DFT results

[HSE06 (relaxed in HSE06)] F_i defect in amorphous In-Ga-Zn oxide, cation ratio In:Ga:Zn = 1:2:1, site where it relaxes to a fluoride ion in the -1 charge state, d(F–In) = 2.12 Å, d(F–Zn) = 2.14, 2.31 Å, E_F = E_C, μ_F = ½E(F₂) (remark: a learned potential made the glass; not checked against measurements; one site in one model): formation energy (charge -1) = -3.28 eV
[r²SCAN+rVV10//rev-vdW-DF2] SiN(CH₃)₂ adspecies on the Si termination of CoSi₂(111) (remark: the same calculation in rev-vdW-DF2 missed its lab check): formation energy (against CH4(g), NH3(g), SiH4(g) and H2(g)) = 0.55 eV
[r²SCAN+rVV10//rev-vdW-DF2] OH adsorbed on the Co(0001) surface (remark: the same calculation in rev-vdW-DF2 missed its lab check): formation energy (against H2O(g) and H2(g)) = -0.87 eV
[r²SCAN+rVV10//rev-vdW-DF2] OH adspecies on the Al termination of RuAl(100) (remark: the same calculation in rev-vdW-DF2 missed its lab check): formation energy (against H2O(g) and H2(g)) = -1.34 eV